orthorhombic Ca₃Sb₄ [Cmcm] by r2SCAN+rVV10 → V/N 29.3 Å^3/atom
triclinic calcium pyroniobate [P-1] by r2SCAN shifted to the HSE06 gap → n(0) 1.89, high-frequency dielectric constant ε∞ 3.59, real refractive index (589 nm) 1.93, birefringence in the long-wavelength limit 0.068, Δn at 589 nm 0.074, Abbe number Vd 39; vs experiment: Ca2Nb2O7 (phase not stated): refractive index = 1.97 (single crystal, least principal value)
monoclinic Ag₃Na₂O₆Os [C2/m] by HSE06 → theoretical band gap Eg 1.13 eV
tetragonal AlNb₅W₄ [P4/mmm] by r2SCAN → formation energy from the elements -0.08 eV/atom
tetragonal BPd₂Rh₄Sn₂ [I4/mmm], 119Sn Mössbauer spectrum by r2SCAN → Sn isomer shift relative to CaSnO₃ or SnO₂ 1.51 mm/s, nuclear quadrupole splitting of Sn 0.27 mm/s, Vzz(Sn) -3.25 ×10²¹ V/m², EFG asymmetry parameter η at the Sn site 0.00
BaPtAs2 [Cmcm] by r2SCAN → Drude plasma frequency 3.87 eV, √⟨v_F²⟩ 6.58 ×10⁵ m/s, ρλ 22.8 ×10⁻¹⁶ Ω m², minimum plasma energy ħω_p 2.26 eV, largest principal plasma frequency 4.53 eV, best-axis ρλ 16.7 ×10⁻¹⁶ Ω m²
MnIrZn2 [P4/mmm] by r2SCAN → theoretical band gap Eg 0.00 eV
monoclinic CuMnNi₃ [C2] by r2SCAN → Mn-3d N(EF) per eV per Mn atom 0.30, Ni-3d N(EF) per eV per Ni atom 1.01, Cu-3d N(EF) per eV per Cu atom 0.15
K2MoO2(P2O7) [C2/c] by r2SCAN shifted to the HSE06 gap → optical absorption edge at 1 μm⁻¹ (direct transitions only) 4.53 eV, theoretical excess of the optical onset over the energy gap 0.00 eV, optical absorption edge at 10 μm⁻¹ (direct transitions only) 4.64 eV, linear absorption coefficient (direct transitions, 589 nm) 0.00 per μm, theoretical maximum power conversion efficiency of a 0.5 μm thick solar cell from direct absorption 0.0 %
cubic HfInIrPd [F-43m] by r2SCAN → bare conduction-electron plasma energy Ep 4.94 eV, lowest plasmon frequency 14.05 eV, solar absorptance αs (opaque) 45 %, fraction of daylight transmitted by a 10-nm-thick film 36 %, interband ε2 averaged over 800–2500 nm 35
Y8As3Se4 [C2/m] by r2SCAN+rVV10 → Se 4p-band center vs. EF (occupied states) -5.02 eV
orthorhombic GaRu₂Sc₈ [Imm2] by r2SCAN → real part ε1 of the complex permittivity for 633 nm light 5.5, dielectric loss factor ε″ at 633 nm wavelength 22
monoclinic RhSc₃Si₃ [C2/m] by r2SCAN → R(450 nm) 45 %, R(550 nm) 43 %, R(633 nm) 44 %, R(650 nm) 44 %
Ca2LaPd9 [R-3m] by r2SCAN → number of 5d electrons per lanthanum atom in filled states 1.9, La 5d-band center vs. EF (occupied states) -2.72 eV, number of 4f electrons per lanthanum atom in filled states 0.2, La 4f-band center vs. EF (occupied states) -2.11 eV, number of 4d electrons per palladium atom in filled states 9.4, Pd 4d-band center vs. EF (occupied states) -2.65 eV
trigonal Cl₆PuRbY [P-31c] by r2SCAN+U → magnetic moment at the Y site 0.03 μB, magnetic moment at the Pu site 5.46 μB
tetragonal CrFe₄Ta₅ [P4/mmm] by r2SCAN → elastic constant C11 360 GPa, elastic constant C12 146 GPa, elastic constant C13 141 GPa, elastic constant C33 347 GPa, elastic constant C44 78.4 GPa, elastic constant C66 79.6 GPa